First-principles data

compound, case, method, remark, excess stress per face along the cell's 7.17 Å edge (positive if tensile) [N/m], excess stress per face perpendicular to the cell's 7.17 Å edge (positive if tensile) [N/m], magnitude of the shear excess stress per face along the cell's 7.17 Å edge [N/m]
unsupported 5-cation-layer (111) slab cleaved from ferroelectric o-ZrO₂ (Pca21), "c-axis polarization, NH-for-O substitution on both sides of the slab (4 per side, cell area 46 Å²)", r2SCAN+rVV10, not checked against measurements; includes the effect of the field from its faces' net charge, 0.82, 2.02, 0.15